BaAuInO4 (P2/c) by DFT-r2SCAN -> V/N 17.1 A^3/atom
monoclinic Ti$_{8}$Cu$_{3}$Te (C2/m, no. 12) by HSE06+D3 -> total magnetic moment per atom 0.00 μB per atom
monoclinic Al$_{2}$Te$_{5}$ (C2/m, no. 12) by r²SCAN+rVV10 -> G-modulus 13 GPa, modulus of elasticity 33 GPa
trigonal Ti$_{6}$Fe$_{7}$Zn$_{5}$ (P-3m1, no. 164) by DFT-r2SCAN -> G-modulus 79 GPa, modulus of elasticity 197 GPa
tetragonal CrRuO₅ (P4̄2₁m) by r²SCAN+rVV10 -> maximum local magnetic moment 1.87 Bohr magnetons, magnetization 0.30 T, abs(P(E$_{F}$)) 97 %
monoclinic BiScSe$_{3}$ (P2$_{1}$/m, no. 11) by r²SCAN+rVV10 -> V/N 28.2 A^3/atom
monoclinic Ba$_{2}$HfNbTe$_{6}$ (P2$_{1}$, no. 4) by DFT-r2SCAN -> enthalpy of formation -1.26 eV atom⁻¹
ScAlZrSe5 (P-1) by r²SCAN+rVV10 -> volumetric mass density 4.50 g/cc, energy above the lowest-energy combination of other phases 76 meV atom⁻¹, atomisation energy per atom 4.88 eV atom⁻¹
orthorhombic CoMn$_{2}$Br$_{6}$ (Pnnm, no. 58) by DFT-HSE06 -> calculated smallest direct band-gap energy E$_{g}$,dir 3.17 eV
orthorhombic Ti$_{2}$TaC$_{3}$ (Pnma, no. 62), (2 0 3) surface plane by DFT-r2SCAN -> surface formation energy 1.70 J/m²
Li3MgNi3OsO8 (P2) by r²SCAN+U -> volumetric mass density 6.08 g/cc
rhombohedral CaMgTe$_{2}$ (R-3m, no. 166) by diffusion Monte Carlo on cohesion (with LDA's fixed nodes) -> atomisation energy per atom calculated with diffusion QMC 3.57 eV atom⁻¹
Mn3FeC (Pm-3m) by DFT-r2SCAN -> G-modulus 81 GPa, modulus of elasticity 201 GPa
orthorhombic Zn$_{2}$MnSnO$_{6}$ (Imma, no. 74) by r²SCAN+U+rVV10 -> maximum local magnetic moment 2.58 Bohr magnetons, magnetization 0.00 T, magnetic energy difference ΔE = E$_{other}$ − E$_{FM}$ (lowest-energy other order) -2 meV per magnetic atom
orthorhombic NiFeHfO$_{5}$ (Pna2$_{1}$, no. 33) by r²SCAN+U -> total magnetic moment per atom 0.00 μB per atom
monoclinic TiTcO$_{4}$ (P2$_{1}$/c, no. 14) by DFT-r2SCAN -> volumetric mass density 5.40 g/cc, energy above the lowest-energy combination of other phases 6 meV atom⁻¹, atomisation energy per atom 6.21 eV atom⁻¹